| Formula | Space group | System | Method | Vibrational quantum of C for the lower of two modes orthogonal to the reaction coordinate (rigid host) [meV] | Energy ħω of the higher of the two C modes transverse to the diffusion path (frozen lattice) [meV] |
|---|---|---|---|---|---|
| Ta | P4_2/mnm | diffusion of interstitial carbon, rate-limiting transition state for 3D diffusion, C adjacent to 5 Ta | r²SCAN | 58 | 94 |